compound	space group	system	method	result
U3Fe2C5	I4/mmm	-	r²SCAN	μ_0M_s 0.12 T; spin polarization P at the Fermi energy -47 %
Cl18K2Zr7	P-1, No. 2	-	r²SCAN+rVV10	E above hull 34 meV per atom; cohesive energy 4.59 eV atom⁻¹; D_calc 3.40 g/cm3
IOPa	R-3m, No. 166	-	r²SCAN+rVV10	average Pa Bader charge 2.00 e; average O Bader charge -1.40 e; average I Bader charge -0.60 e
Rb2Sb2Ti	Ibam, No. 72	-	r²SCAN+rVV10	minimum titanium–antimony bond distance d_min 2.68 Å; minimum rubidium–antimony bond distance d_min 3.70 Å
La2LuO6Rh	P21/c, No. 14	-	r²SCAN	n-type DOS effective mass 1.6 m_e; effective density of states at the conduction band edge at 300 K 5.1e+19 cm⁻³; energy separation to the next conduction band 0.00 eV; hole effective mass 2.9 m_e; density-of-states mass md* for holes 2.7 m_e; hole effective density of states (Nv) at 300 K 1.1e+20 cm⁻³
ordered Ta0.5Nb2.5Rh	P-4m2, No. 115	-	r²SCAN	occupation n_5d per Ta atom 3.9; occupied Ta 5d band centre relative to EF -2.33 eV; occupation n_4d per Nb atom 4.2; occupied Nb 4d band centre relative to EF -2.31 eV; occupation n_4d per Rh atom 8.1; occupied Rh 4d band centre relative to EF -3.28 eV
C11H11I2N5O4	C2/c, No. 15	-	r²SCAN+rVV10	average C Bader charge 0.85 e; average H Bader charge 0.10 e; average O Bader charge -1.24 e; average N Bader charge -1.30 e; average I Bader charge 0.48 e
LiCeMg2Ge2	P-3m1	-	HSE06	calculated band gap Eg 0.00 eV
O6RbTaTe	P-31c, No. 163	-	r²SCAN	E above hull 87 meV per atom; cohesive energy 5.17 eV atom⁻¹; D_calc 5.32 g/cm3; DFT+SOC formation energy -2.052 eV atom⁻¹
CaGaSn2	I4/mmm, No. 139	-	r²SCAN	worst-axis ρ0λ 12.6 ×10⁻¹⁶ Ω m²
MgPd14Sc	P4/mmm, No. 123	-	r²SCAN	mean Sc Bader volume 9.6 Å³; mean Mg Bader volume 5.3 Å³; mean Pd Bader volume 16.3 Å³
Br7Cs3Sn	P4/mbm, No. 127	-	r²SCAN+rVV10	occupation n_5p per Cs atom 6.0; centre of gravity of the occupied Cs 5p states with respect to the top of the valence band -6.85 eV; occupation n_5s per Sn atom 1.2; centre of gravity of the occupied Sn 5s states with respect to the top of the valence band -7.85 eV; occupation n_5p per Sn atom 1.9; occupation n_4p per Br atom 5.5
Cl5MgMnRb	C2/c, No. 15	-	r²SCAN+U+rVV10	average Rb Bader charge 0.87 e; average Mg Bader charge 1.75 e; average Mn Bader charge 1.42 e; average Cl Bader charge -0.81 e
Ba3In4Ge2	C2/m	-	r²SCAN	stiffness coefficient c11 61.7 GPa; stiffness coefficient c12 23.4 GPa; stiffness coefficient c13 15.6 GPa; stiffness coefficient c22 80.8 GPa; stiffness coefficient c23 20.1 GPa; stiffness coefficient c33 79.9 GPa
AgAl3La4	P4/mmm, No. 123	-	r²SCAN	average La Bader charge 1.12 e; average Ag Bader charge -1.08 e; average Al Bader charge -1.13 e
AuBaGa3	Cmcm, No. 63	-	r²SCAN	absorptive part of the interband relative permittivity at 0.5 eV 44; absorptive part of the interband relative permittivity at 0.75 eV 36; absorptive part of the interband relative permittivity at 1 eV 34; absorptive part of the interband relative permittivity at 1.25 eV 32; absorptive part of the interband relative permittivity at 1.5 eV 23; absorptive part of the interband relative permittivity at 2 eV 16
LiMnSb	P4/nmm, No. 129	-	r²SCAN	zz component of the Li electric-field-gradient tensor in its principal axis system -0.02 ×10²¹ V/m²; asymmetry parameter of the electric field gradient at Li 0.00; magnitude of e²qQ/h at the Li site 0.019 MHz; highest zero-field quadrupole resonance frequency of the Li nuclei 0.009 MHz; zz component of the Mn electric-field-gradient tensor in its principal axis system 1.14 ×10²¹ V/m²; asymmetry parameter of the electric field gradient at Mn 0.00
Br2K4O	I4/mmm, No. 139	-	r²SCAN+rVV10	G 9.8 GPa; Young modulus 25.3 GPa; Poisson's ratio 0.29; D_calc 2.60 g/cm3; bulk modulus B 19.9 GPa; universal anisotropy index (5G_V/GR + KV/KR − 6) 1.5
Ba2InO5Y	Cmc21, No. 36	-	r²SCAN	stiffness coefficient c11 180 GPa; stiffness coefficient c12 75.3 GPa; stiffness coefficient c13 41.2 GPa; stiffness coefficient c22 194 GPa; stiffness coefficient c23 83.1 GPa; stiffness coefficient c33 93.7 GPa
SrCa2Mg2	P4/mbm	-	r²SCAN	magnitude of e²qQ/h at the Ca site 1.09 MHz; highest zero-field quadrupole resonance frequency of the Ca nuclei 0.219 MHz; zz component of the Mg electric-field-gradient tensor in its principal axis system -0.20 ×10²¹ V/m²; asymmetry parameter of the electric field gradient at Mg 0.50; magnitude of e²qQ/h at the Mg site 0.962 MHz; highest zero-field quadrupole resonance frequency of the Mg nuclei 0.276 MHz
CaZnSiO4·H2O	Cc	-	r²SCAN	average Ca Bader charge 1.64 e; average Zn Bader charge 1.35 e; average H Bader charge 0.63 e; average Si Bader charge 3.30 e; average O Bader charge -1.51 e
Ba3MgO6Pt	R-3c, No. 167	-	r²SCAN	heat of formation -2.42 eV atom⁻¹
Pd2Pt3Zn	Fddd, No. 70	-	r²SCAN	density of electronic states at εF 1.10 per eV per atom
CoLaSb2	P4/nmm, No. 129	-	r²SCAN	volume 24.8 Å^3/atom
GaRh2Zn6	C2/m, No. 12	-	r²SCAN	interband ε2 averaged over 800–2500 nm 31
Ni3AuP8	R-3	-	r²SCAN	reflectance (λ = 450 nm) 58 %; reflectance (λ = 550 nm) 56 %; reflectance (λ = 633 nm) 53 %; reflectance (λ = 650 nm) 53 %
Ca2Ga2Pd3	C2/m, No. 12	-	r²SCAN	worst-axis ρ0λ 25.7 ×10⁻¹⁶ Ω m²
Ca2Pd3Sb	R-3m	121Sb Mössbauer spectrum	r²SCAN	Sb Mössbauer isomer shift with respect to InSb 2.09 mm/s; signed quadrupole coupling constant (QCC) of Sb -3.55 mm/s; zz component of the Sb electric-field-gradient tensor in its principal axis system 8.09 ×10²¹ V/m²; asymmetry parameter of the electric field gradient at Sb 0.00
Gd2N7P3	P-421m, No. 113	-	r²SCAN	asymptotic Curie temperature -8.7 K
Tl3LaSc2Te6	C2/m	-	r²SCAN+rVV10	heat of formation -1.14 eV atom⁻¹
Pd3Pt4Sn	Pmma, No. 51	-	r²SCAN	occupation n_5p per Sn atom 2.6; occupied Sn 5p band centre relative to EF -4.75 eV
Ag4Ba2InZn3	P-4m2, No. 115	-	r²SCAN	optical absorption per unit volume of a small spherical particle in water between 400 and 700 nm 24 μm²/μm³; optical absorption per unit volume of a small spherical particle in water between 700 and 1350 nm 4.1 μm²/μm³